Calculated properties

Calculations on LaTiPt2Ge2 (P-3m1) (on the lattice of LaTiNi2Ge2) with GGA-PBEsol yield a DOS near EF (about ±0.2 eV) of 0.572 states/eV per atom.

With r²SCAN, we obtain for Sc4As2SbSe (P2/m, No. 10) (+2.4% (001) biaxial strain) a DOS near EF (about ±0.2 eV) of 0.297 states/eV per atom, a total energy per atom referenced to zero strain of 11.50 meV atom⁻¹ and an average in-plane normal stress (+ tensile, − compressive) of 3.508 GPa.

With r²SCAN-L, we obtain for Ta3Ir3Ge2Si (P-62m, No. 189) a computed band gap of 0.00 eV.

With GGA-PBEsol, we obtain for ScV2B6 (P6/mmm, No. 191) an E_f of -0.86 eV/atom.

Calculations on Sr2Pt4AgBi3 (P-4m2) with r²SCAN yield a DOS near EF (about ±0.2 eV) of 0.414 states/eV per atom.

With Stillinger-Weber (force field), we obtain for Hg2Zn4S3Se3 (P3m1, No. 156) (remark: without LO-TO splitting) a highest Γ-point phonon frequency of 448 cm-1.

With GGA-PBEsol, we obtain for Co3Pd4Ni (Pmm2) (+0.5% uniaxial strain along [010]) an a-axis lattice constant of 2.648 Å, a lattice parameter b of 4.252 Å, a cell length c of 9.042 Å, a density ρ of 10.78 g/cm^3, a nearest-neighbor distance averaged over all atoms of 2.561 Å and a shortest Pd–neighbor distance in the first coordination shell of 2.554 Å.

Calculations on CdHfN2 (I41/amd, No. 141) with PET-MAD-S 1.6 (machine-learned potential) (remark: without LO-TO splitting) yield a highest Γ-point phonon frequency of 529 cm-1.

With SCAN, we obtain for CaCdOS (P63mc, No. 186) (under uniaxial strain of +1% in the [0001] direction) an orientationally averaged effective hole mass (harmonic average) of 0.559 mₑ.

With mBEEF, we obtain for RbAg2TlSe2 (P-3m1, No. 164) (P-3m1 ordered phase, 62% dissimilar pairs) (remark: doubtful: it includes the strain energy of another functional's geometry) an E_f of -0.53 eV/atom.

With GGA-PBEsol, we obtain for Ag2SnWO6 (R3, No. 146) a mean atomic volume of 13.4 Å3/atom.

With r²SCAN, we obtain for Mo3V2 (P4/mmm, No. 123) (same cell size and shape as Mo3Cr2) a DOS near EF (about ±0.2 eV) of 0.601 states/eV per atom.